Simulation summary

According to PBEsol, In2GaN3 in Cm (-0.5% biaxial strain in the (010) plane) has a lattice constant a of 12.55 angstrom, a b of 3.418 angstrom, a c-axis length of 8.068 angstrom, a volumetric mass density of 6.779 g/cm^3, an average nearest-neighbor distance of 2.027 angstrom and a minimum first-shell distance around In of 2.113 angstrom.
At the PBE level, CrTiCN in No. 47 shows a lattice constant a of 2.976 angstrom, a b of 3.033 angstrom, a c-axis length of 4.176 angstrom, a volumetric mass density of 5.546 g/cm^3, an average nearest-neighbor distance of 2.088 angstrom and a minimum first-shell distance around C of 2.088 angstrom.
At the PBE level, IrCoGe2 in P21 shows a lattice constant a of 4.834 angstrom, a b of 4.830 angstrom, a c-axis length of 4.846 angstrom, a volumetric mass density of 11.64 g/cm^3, an average nearest-neighbor distance of 2.374 angstrom and a lattice angle β of the conventional cell of 90.48 degrees.
At the PBE level, ordered ScIn<sub>0.5</sub>Ga<sub>0.5</sub>O<sub>3</sub> in No. 8 (Cm-type order, 29% pairs of dissimilar atoms) shows a lattice constant a of 11.46 angstrom, a b of 3.217 angstrom, a c-axis length of 7.084 angstrom, a volumetric mass density of 4.905 g/cm^3 and an average nearest-neighbor distance of 1.996 angstrom.